DFT results

* elementary step SiClI* → SiI* + Cl* on the Ni-terminated (100) surface of δ-Ni2Si (axes b < a < c): optB88-vdW//rev-vdW-DF2 (remark: not checked against measurements; an adsorbate has partly split; a bond is so stretched that an adsorbate may be little more than its pieces) reaction energy with each species adsorbed separately 0.11 eV
* clean Mo(110), reaction MoO2Cl2 → MoO2Cl* + Cl* at a full inhibitor layer of acetylacetone (enol) (bound by Hacac → C5H7O2* + ½ H2; 3.3 per nm²), 1.54 nm² periodic slab model: r2SCAN+rVV10 (remark: not checked against measurements) adsorbed-product state energy with respect to the isolated reactants 0.32 eV
* surface step Ru(CH2CHCH2)* + H* → Ru* + CH3CHCH2* on the Ru(0001) surface: rev-vdW-DF2 (remark: this method puts whole depositions too far uphill) reaction energy with each species adsorbed separately 0.31 eV
* dissociation of adsorbed Ni(CH3C(O)CHC(CH2)O) into Ni* and CH3C(O)CHC(CH2)O* on Ni(111): optB88-vdW//rev-vdW-DF2 (remark: this method puts whole depositions too far uphill) reaction energy with each species adsorbed separately 0.65 eV
* the reaction SiH3Cl* → SiH2Cl* + H* on Si-terminated C54-TiSi2(111) precovered with 8.8 Si per nm², 1.36 nm² cell: rev-vdW-DF2 (remark: not checked against measurements) reaction energy with each species adsorbed separately -0.53 eV
* wurtzite CoO(0001) with 5.7 bridging OH per nm² (a model of cobalt's native oxide), reaction [C4H9S]* + MoCl5 → Cl* + [C4H9S]MoCl4 at a full inhibitor layer of butanethiol (bound by BuSH + OH* → C4H9S* + H2O; 5.7 per nm²), less one molecule per cell,, 1.40 nm² cell: HSE06-D3(BJ)//r2SCAN+rVV10 (remark: not checked against measurements; in the adsorbed product the ligand only bridges to the surface; other bonds change too) adsorbed-product state energy with respect to the isolated reactants -1.14 eV
* reaction CO* → C* + O* on Al/Ni-terminated NiAl(110) precovered with 8.5 CO per nm², periodic surface cell of 0.94 square nanometres: rev-vdW-DF2 (remark: not checked against measurements; the surface itself rearranges) reaction energy with each species adsorbed separately -0.08 eV
* amidinate ligand loss Al(Me-amd)(C2H5)* → Al(C2H5)* + Me-amd* on mixed Al/Sc-terminated Al3Sc(111), Me-amd: N,N'-dimethylacetamidinate: rev-vdW-DF2 (remark: this method puts whole depositions too far uphill) reaction energy with each species adsorbed separately 0.02 eV
* amorphous Al2O3 with 7.2 OH per nm², reaction SiMe2(nBu)(NMe2) → SiMe2(nBu)* + NMe2* (SiMe2(nBu)(NMe2) = butyl(dimethylamino)dimethylsilane), 2.22 nm² cell: r2SCAN+rVV10 (remark: not checked against measurements; one patch of a glass that a learned potential made; the slab has a lower form) adsorbed-product state energy with respect to the isolated reactants 0.01 eV
* a-SiO2 slab with 4.1 surface OH per nm², reaction O-H* + Hf(NMe2)4 → O-Hf(NMe2)3* + HNMe2 (Hf(NMe2)4 = tetrakis(dimethylamido)hafnium) at a full inhibitor layer of trimethoxy(phenyl)silane (bound by SiPh(OMe)3 + H* → SiC8H11O2* + CH4O; 2.1 per nm²), less one molecule per cell,, 1.45 nm² periodic slab model: ωB97M-V//r2SCAN+rVV10 (remark: not checked against measurements; one patch of a glass that a learned potential made; the reference layer relaxed to a lower form; the slab has a lower form) adsorbed-product state energy with respect to the isolated reactants -2.53 eV, ΔE, separated reactants → separated products -1.70 eV
* otherwise unpassivated Si(001)-(2×1), reaction H* + Br* → HBr(g) (recombinative desorption) at neighbouring atoms of two dimers in one row (Si-H and Ge-Br), 2.36 nm² simulation cell: rev-vdW-DF2//r2SCAN+rVV10 (remark: not checked against measurements; a state with two lone dangling bonds may have a lower, spin-polarized form) E_rxn to fully separated products 1.88 eV
* Al(CH3)F2* → Al(CH3)F* + F* on the Al-terminated RuAl(100) surface: optB88-vdW//rev-vdW-DF2 (remark: this method puts whole depositions too far uphill) reaction energy with each species adsorbed separately 0.80 eV
* H-terminated Ge(001)-(2×1), reaction SiHSiH3(g) + H* → SiH2(SiH3)* (insertion in a surface bond) at a surface Sn atom next to Ge, 2.56 nm² simulation cell: ωB97M-V//r2SCAN+rVV10 (remark: not checked against measurements; a structure isn't fully relaxed) reaction energy relative to the separated reactants -2.97 eV
* amorphous Si3N4 with 4.3 NH2 and 4.3 NH per nm², reaction N-H* + SiH3Cl → N-SiH3* + HCl, 1.16 nm² cell: rev-vdW-DF2//r2SCAN+rVV10 (remark: not checked against measurements; its edge-sharing tetrahedra may be unusually reactive; one patch of a glass that a learned potential made; the adsorbed by-product has given its proton to another atom; the slab has a lower form) adsorbed-product state energy with respect to the isolated reactants -0.87 eV, E_des of the gaseous product 1.05 eV
* F-terminated Si(100)-(2×1) (one F per dimer atom), etch step (*Si)2(*SiF)SiF + F2(g) → (*Si)2SiF2 + *SiF2 (F2 breaking the Si-Si dimer bond; biaxially strained by -2%), lateral cell size: 1.14 nm²: RPBE//r2SCAN+rVV10 (remark: not checked against measurements) reaction energy from separated reactants to product -7.08 eV
* reaction of Co(acac)2* with H* to form Co(acac)* and Hacac* on the Co(0001) surface, Hacac: acetylacetone (enol), acac: acetylacetonate: r2SCAN+rVV10//rev-vdW-DF2 (remark: this method puts whole depositions too far uphill; its magnetic state may differ from rev-vdW-DF2's) reaction energy with each species adsorbed separately 0.94 eV